Calculations on the point defect Pd_{Si} in 3C-silicon carbide (charge state +2) with r²SCAN + T-matrix (remark: not checked against measurements; the defect's scattering is probably a little low; a weak resonance can come from the cell's size) yield a resonant frequency of phonon–defect scattering of 4.3 THz.